Simulation summary

GaN (wurtzite), Mg content 8.33% and Si content 8.33% of cation sites, (0001) film at 0% biaxial strain, one quasi-random Ga40Mg4Si4N48 cell, uniform polarization reversal through the layered hexagonal structure by HSE06 on r2SCAN+rVV10 geometries => calculated band gap (at the transition state) 3.1 eV
P42/nmc tetragonal Hf0.5Zr0.5O2:(Sc,Cl), Sc on 6.25% of cation sites, Cl on 3.12% of anion sites, stress-free, one quasi-random Hf15Zr15Sc2O62Cl2 cell by LDA (remark: not checked against measurements; the tetragonal cell is distorted, and is tetragonal only on average) => calculated band gap (counting any defect levels) 3.6 eV